Q: What does r2SCAN on HSE06 geometries give for interstitial Fe in monoclinic HfO2 (P21/c) (charge 0, spin 1, about C1 symmetry, nucleus: Fe with 3 O at 1.96 to 2.04 Å and 4 Hf at 2.55 to 2.75 Å, part of the defect and with the most spin)?
A: The Voronoi spin population of the atom is 2.403 electrons.

Task: estimate the PBEsol on HSE06 geometries result for Cu substituting for Si (Cu_Si) in 4H-SiC (4H polytype, charge -2, spin 1/2, on the hexagonal site of Si, about Cs symmetry, nucleus: Si with 4 C at 1.82 to 1.90 Å, 3.08 Å from the atom with the most spin, mean of 4 alike).
Answer: Voronoi spin population of the atom 0.004 electrons

Q: What does HSE06 give for the Zn-Ge pair (Zn_Si–Ge_Si) in Si (charge -1, spin 1/2, about Cs symmetry, nucleus: Si with 4 Si at 2.35 to 2.36 Å, 3.81 Å from the atom with the most spin) (remark: sensitive to the k-mesh)?
A: The Voronoi spin population of the atom is 0.032 electrons, the PAW-sphere s spin population of the atom is 0.002 electrons, the p contribution to the site's PAW-sphere spin magnetisation is 0.013 electrons and the d-projected spin magnetization within the atom's PAW sphere is 0.001 electrons.